Computed values

Within r2SCAN, BaSc₂Sn₃ (C2/m, #12) is found to have a crystallographic density Dx of 5.15 g/cm^3, an E_hull (compound itself excluded from the hull) of 179 meV/atom, an E_coh of 3.88 eV/atom and a N(EF) of 0.60 per eV per atom.
Within r2SCAN, BaAl2ZrO6 (C2/c) is found to have a crystallographic density Dx of 4.46 g/cm^3 and an E_hull (compound itself excluded from the hull) of 32 meV/atom.
Within r2SCAN, YIn₃N₄ (R3m, #160) is found to have a crystallographic density Dx of 6.55 g/cm^3, an E_hull (compound itself excluded from the hull) of 51 meV/atom, an E_coh of 4.32 eV/atom and a N(EF) of 0.09 per eV per atom.
La₁₂Cu₅AlSi₃Se₉S₁₉ (P1, #1) was studied in rev-vdW-DF2, where its crystallographic density Dx equals 5.05 g/cm^3 and its E_hull (compound itself excluded from the hull) equals 17 meV/atom.
Within r2SCAN+rVV10, Mg2Cr2S5 (C2/m) is found to have a crystallographic density Dx of 3.24 g/cm^3, an E_hull (compound itself excluded from the hull) of 28 meV/atom and an E_coh of 4.27 eV/atom.
antifluorite Na₂Se (Fm3̄m, #225) was studied in SCAN, where its crystallographic density Dx equals 2.72 g/cm^3. In experiments on Na2Se (Fm-3m), the density is 2.62 g/cm³ (298 K).
LaFeSnO₅ (P2₁2₁2₁, #19) was studied in r2SCAN+U+rVV10, where its crystallographic density Dx equals 6.26 g/cm^3 and its E_hull (compound itself excluded from the hull) equals 77 meV/atom.
Within r2SCAN+rVV10, TiVO4(NO3) (Pbca) is found to have a crystallographic density Dx of 2.84 g/cm^3, an E_hull (compound itself excluded from the hull) of 3 meV/atom and an E_coh of 5.44 eV/atom.
Within r2SCAN, CrAu₇Bi (C2/m, #12) is found to have a crystallographic density Dx of 15.57 g/cm^3, an E_hull (compound itself excluded from the hull) of 15 meV/atom, an E_coh of 3.34 eV/atom and a N(EF) of 0.28 per eV per atom.
Within r2SCAN+rVV10, B1 CdSe is found to have a crystallographic density Dx of 7.03 g/cm^3, an E_coh of 2.68 eV/atom and a N(EF) of 0.043 per eV per atom. Experimentally, CdSe (P63mc) has a density of 5.74 g/cm³ (300 K) and a cohesive energy of 108.8 kcal/mol, or 2.359 eV per atom (atomization energy per formula unit).
CsBaSi₂NH₆F₂₂ (P1, #1) was studied in r2SCAN, where its crystallographic density Dx equals 2.68 g/cm^3 and its E_coh equals 3.85 eV/atom.
Ti₂TaS₅ (Cmcm, #63) was studied in r2SCAN+rVV10, where its crystallographic density Dx equals 5.04 g/cm^3, its E_hull (compound itself excluded from the hull) equals 18 meV/atom, its E_coh equals 5.69 eV/atom and its N(EF) equals 0.40 per eV per atom.
Within r2SCAN, Y₄B (Pmmn, #59) is found to have a crystallographic density Dx of 4.44 g/cm^3, an E_hull (compound itself excluded from the hull) of 25 meV/atom, an E_coh of 4.70 eV/atom and a N(EF) of 0.72 per eV per atom.
FeBe₂Si (Fm3̄m, #225) was studied in r2SCAN, where its crystallographic density Dx equals 4.42 g/cm^3, its E_coh equals 4.08 eV/atom and its N(EF) equals 0.469 per eV per atom.
Within r2SCAN+rVV10, FeNi2Bi (P-1) is found to have a crystallographic density Dx of 9.50 g/cm^3, an E_hull (compound itself excluded from the hull) of 47 meV/atom, an E_coh of 4.37 eV/atom and a N(EF) of 0.56 per eV per atom.
Within r2SCAN+rVV10, cubic CoSe₂ is found to have a crystallographic density Dx of 7.19 g/cm^3, an E_hull (compound itself excluded from the hull) of 5 meV/atom, an E_coh of 3.82 eV/atom and a N(EF) of 0.28 per eV per atom. Experiment gives CoSe2 (Pa-3) a density of 7.12 g/cm³ (trogtalite, calculated from X-ray cell).